Simulation summary

r2SCAN+rVV10 predicts that Hf3ZrO8(11-2) surface in No. 2 has a semilocal electron affinity of 2.81 eV and a semilocal ionisation energy of 7.24 eV.
r2SCAN meta-GGA gives La11Se8S8(110) surface in No. 81 an adsorption energy of whole NH3 in r2SCAN of -1.03 eV.
r2SCAN meta-GGA gives Ca5EuMn2N6 in No. 6 a bulk modulus of 86 GPa.
r2SCAN+rVV10 predicts that the (010) surface of RbTaNb2O8 in Cmcm (atoms: as cut) has a semilocal ionisation energy of 4.30 eV and a semilocal electron affinity of 1.13 eV.
r2SCAN meta-GGA gives the (201) surface of Na4HgTe2 in P4/mmm a surface energy of 0.25 J/m².
r2SCAN meta-GGA predicts that the (10-1) surface of AgRu(SO4)2 in C2/m has a surface energy of 0.46 J/m².
r2SCAN meta-GGA gives He(i) in AlZr6N8 in No. 225 a change of the cell's net moment with one He atom added of 0.00 μB.
r2SCAN meta-GGA predicts that Ca3Sc2Ge3O12 garnet has a shear modulus of 71 GPa and a Young's modulus of 180 GPa.
HSE06 hybrid DFT gives K2LuHfO3N in No. 31 a theoretical band gap of 4.32 eV.
HSE06 hybrid DFT gives Zn5NiS5 in I-4 a theoretical least direct gap of 1.42 eV, a density of 4.49 g/cm³ and an energy above competing phases of 184 meV/atom.
r2SCAN meta-GGA gives Sc6IrO12 in No. 148 a density of 5.06 g/cm³, an energy above competing phases of 4 meV/atom and a cohesive energy of 6.63 eV/atom.
r2SCAN meta-GGA predicts that HfAlSi in Cmcm has a bulk modulus of 121 GPa.